DFT results

Compound; Space group; Method; Result
monoclinic sodium bismuth scandium oxide (Na2BiScO4); P2/m; r2SCAN meta-GGA; "electron mass (along b) 0.76 m_e; electron mass (at 11° from c) 2.8 m_e; electron mass (at 11° from the normal to the bc plane) 9.0 m_e"
orthorhombic Rb3TaTe2Se2; Fmm2; r²SCAN+rVV10; "electron mass (along b) 0.64 m_e; electron mass (along a) 1.3 m_e; electron mass (along c) 1.8 m_e"
monoclinic InTa3(PO4)6; Pc; r2SCAN meta-GGA; "electron mass (at 11° from the normal to the ab plane) 3.6 m_e; electron mass (at 11° from a) 7.8 m_e; electron mass (along b) 9.1 m_e"
triclinic C14H14O2Se2; P-1; r²SCAN+rVV10; "electron mass (at 2° from [1−11]) 0.70 m_e; electron mass (at 6° from [1−1−1]) 5.7 m_e; electron mass (at 15° from [110]) 23 m_e"
orthorhombic SrCa(CO3)2; Pmc21; r2SCAN meta-GGA; "electron mass (along c) 0.77 m_e; electron mass (along a) 0.83 m_e; electron mass (along b) 3.3 m_e"
monoclinic SmMoO4Cl; C2/m; r2SCAN meta-GGA; "electron mass (along [10−1]) 1.2 m_e; electron mass (along b) 1.4 m_e; electron mass (at 23° from [101]) 2.0 m_e"
InRhO3; Pnma; r2SCAN meta-GGA; "electron mass (along b) 0.51 m_e; electron mass (along c) 0.78 m_e; electron mass (along a) 0.86 m_e"
monoclinic barium lanthanum fluoride (Ba2LaF7); P21/c; r2SCAN meta-GGA; electron mass (along a) 8.3 m_e
CoZrF6; R-3m; r²SCAN+U; "electron mass (in the ab plane) 13 m_e; electron mass (along c) 9.2 m_e"
triclinic cesium lead palladium bromide (CsPb2PdBr8); P-1; r²SCAN+rVV10; "electron mass (at 14° from [11−1]) 3.6 m_e; electron mass (at 14° from [1−11]) 4.7 m_e; electron mass (at 6° from [011]) 9.2 m_e"
tetragonal copper indium gallium sulfide (Cu2InGaS4); I-42m; r2SCAN meta-GGA; "electron mass (in the ab plane) 0.15 m_e; electron mass (along c) 0.16 m_e"
Cs3LaBi2O6; P-3m1; r²SCAN+rVV10; "electron mass (in the ab plane) 1.4 m_e; electron mass (along c) 5.3 m_e"
monoclinic CsRuH2F8; C2/m; r2SCAN meta-GGA; electron mass (along a) 31 m_e
orthorhombic cesium yttrium beryllium telluride (CsYBeTe3); Cmcm; r²SCAN+rVV10; "electron mass (along a) 0.24 m_e; electron mass (along c) 1.2 m_e; electron mass (along b) 1.7 m_e"
orthorhombic cesium copper fluoride (CsCuF5); Immm; r2SCAN meta-GGA; "electron mass (along a) 0.28 m_e; electron mass (along c) 16 m_e; electron mass (along b) 26 m_e"
Li2Ag2TiS4; I-42m; r2SCAN meta-GGA; "electron mass (in the ab plane) 1.6 m_e; electron mass (along c) 12 m_e"
double perovskite NaSm2IrO6; -; r2SCAN meta-GGA; "electron mass (along b) 1.5 m_e; electron mass (at 9° from c) 15 m_e; electron mass (at 9° from the normal to the bc plane) 29 m_e"
monoclinic PuICl6; C2/m; r²SCAN+rVV10; electron mass (along b) 12 m_e
rhombohedral magnesium cobalt oxide (MgCo4O8); R3m; r²SCAN+U; electron mass (in the ab plane) 1.9 m_e
monoclinic C6H7N3O; C2/c; r²SCAN+rVV10; "electron mass (along b) 1.9 m_e; electron mass (at 24° from [10−1]) 3.8 m_e; electron mass (at 5° from [101]) 9.7 m_e"
monoclinic rubidium uranium plutonium selenide (Rb3UPu2Se6); C2/m; r²SCAN+rVV10; "electron mass (along a) 5.9 m_e; electron mass (along b) 10 m_e"
triclinic manganese oxide (Mn8O21); P-1; r²SCAN+U; electron mass (at 3° from a) 31 m_e
monoclinic C11H9BrO4; P21; r²SCAN+rVV10; "electron mass (along a) 2.5 m_e; electron mass (along b) 19 m_e"
monoclinic terbium erbium iodide (TbErI6); C2; r²SCAN+rVV10; "electron mass (along b) 0.58 m_e; electron mass (at 10° from [101]) 0.72 m_e; electron mass (at 10° from [10−1]) 1.5 m_e"
CeSc2Br6; C2/m; r²SCAN+rVV10; "electron mass (along b) 0.75 m_e; electron mass (at 12° from [101]) 5.1 m_e; electron mass (at 2° from [10−1]) 10 m_e"
monoclinic InCmBr6; C2; r²SCAN+rVV10; "electron mass (at 10° from [101]) 0.66 m_e; electron mass (along b) 0.81 m_e; electron mass (at 12° from [10−1]) 1.6 m_e"
orthorhombic magnesium cadmium selenide (MgCdSe2); Pmn21; r²SCAN+rVV10; "electron mass (along b) 0.13 m_e; electron mass (along a) 0.17 m_e; electron mass (along c) 0.18 m_e"
monoclinic lithium tin selenide (Li2SnSe3); Cc; r²SCAN+rVV10; "electron mass (at 10° from the normal to the ab plane) 0.24 m_e; electron mass (at 10° from a) 0.44 m_e; electron mass (along b) 0.64 m_e"
NaCaInBr4; Imma; r²SCAN+rVV10; "electron mass (along c) 0.92 m_e; electron mass (along a) 1.4 m_e; electron mass (along b) 2.5 m_e"
triclinic tellurium dioxide; P-1; r²SCAN+rVV10; "electron mass (at 18° from [111]) 0.47 m_e; electron mass (at 10° from [1−11]) 0.94 m_e; electron mass (at 20° from [10−1]) 1.5 m_e"
trigonal silver lead scandium fluoride (AgPbScF6); P-31c; r2SCAN meta-GGA; "electron mass (in the ab plane) 0.76 m_e; electron mass (along c) 0.93 m_e"
Fr2Fe3F8; C2/m; r²SCAN+U; "electron mass (along b) 0.42 m_e; electron mass (along c) 0.44 m_e; electron mass (normal to the bc plane) 0.53 m_e"